Simulation summary

Within r2SCAN+rVV10, Rh_2/1T-PtSe₂ (monolayer) (most favorable adsorption geometry found, cluster unreacted with the surface) (remark: this method missed its lab check; rests on an intact structure that is metastable against reacting with the surface) is found to have a cluster binding energy per atom vs. separated adatoms on the surface (positive = bound) of 0.23 eV, an E_detach (one atom to an isolated adatom) of 0.45 eV, an E_f/atom, referenced to the bulk metal of 2.62 eV and a per-atom atomization energy of the supported cluster, to free atoms and the bare surface of 3.17 eV.
The recoil ejection of O from the surface of initially bare TiN(100), then modified (N replaced by O: 2.8 per nm²) (kick along the outward normal to the O atom, which has 5 O-Ti bonds to the surface and lies 0.14 Å below the highest atom, 0.71 nm² cell at 0 K) was studied in r2SCAN molecular dynamics (remark: not checked against measurements), where its threshold recoil energy equals 9.05 eV and its threshold recoil energy / frozen-atom removal energy equals 1.12.
Within r2SCAN, the (101)[010] symmetric tilt grain boundary in C11b MoSi₂ is found to have a nearest-neighbour Mo–Mo spacing (minimum) of 3.20 Å, a shortest Mo–Si interatomic distance of 2.54 Å and a nearest-neighbour Si–Si spacing (minimum) of 2.26 Å.
the coincidence interface of Ir(111) with N-terminated wurtzite AlN(000-1) (matched at 4:3 surface cells, rotated by 30°, AlN strained by 1% and 1%) was studied in r2SCAN (remark: this method missed its lab check; an idealized interface), where its work of adhesion of the interface equals 3.05 J/m² and its work of separation with each face keeping its interfacial atoms equals 4.18 J/m².
the Al vacancy on Al/Ta-terminated D022 Al3Ta(112) (non-reconstructed surface) was studied in RPBE (remark: the same calculation in r2SCAN missed its lab check on pure metals' adatoms; its lowest form is Ta vacancy plus Ta on Al's site), where its migration barrier along [111̄] equals 1.91 eV, its Ea of diffusion ∥ [111̄], formation energy included, stoichiometric crystal at 300 °C equals 2.97 eV, its hopping barrier along [111̄] measured from the deepest metastable state on the hop path equals 1.09 eV, its Em (⊥ [111̄]) equals 1.68 eV, its activation energy Q for diffusion transverse to [111̄], formation plus migration, at exact stoichiometry and 300 °C equals 2.74 eV and its diffusion barrier across [111̄] measured from the lowest-energy metastable state on the pathway equals 0.86 eV.
An In atom (neighbours O at 2.06, 2.10, 2.11, 2.17 and 2.22 Å; nearest metal In at 3.24 Å; 4.01 Å from the defect) at an O vacancy (charge +1; the missing O was bonded to 2 In and 1 Ga; nearest metals Ga at 1.7 Å, In at 2.0 Å, In at 2.1 Å, In at 3.1 Å and Ga at 3.2 Å) in amorphous In-Ga-Zn oxide (In:Ga:Zn = 4:2:3) was studied in HSE06 on r2SCAN geometries (remark: not checked against measurements; a learned potential made the glass; this method's Ga and In couplings were 30 to 70% too small in two measured radicals; the isotropic part lacks core polarization; this form is never the stable one in HSE06), where its ¹¹⁵In Fermi contact hyperfine coupling equals 169 MHz, its ¹¹⁵In hyperfine interaction along the principal axis of weakest coupling equals 164 MHz, its ¹¹⁵In hyperfine coupling tensor principal component (intermediate in magnitude) equals 164 MHz and its largest-magnitude principal value of the ¹¹⁵In hyperfine tensor equals 180 MHz.
cubic Laves phase Al₂Sc (no grain boundaries, completely diffuse surface scattering, orientation average) was studied in r2SCAN + a Boltzmann size-effect model (remark: not checked against measurements; its bulk resistivity comes from a calculation that missed its lab check), where its electrical resistivity as a 5 nm thin film at 295 K equals 29.4 μΩ cm, its electrical resistivity as a 10 nm thin film at 295 K equals 22.7 μΩ cm, its electrical resistivity as a 20 nm thin film at 295 K equals 19.2 μΩ cm and its electrical resistivity as a 50 nm thin film at 295 K equals 17.1 μΩ cm.
Within HISS, a vacant O site with 2 additional Cl near the a-SiO₂/a-InGaZnO₄ interface (model #2) (in the amorphous InGaZnO₄, 1.2 Å away from interface 1) (remark: one site in one model; includes a wider rearrangement of the stack; the same calculation in HSE06 missed its lab check) is found to have an ε(+2/0) − E_VBM, a-InGaZnO₄ of 1.64 eV.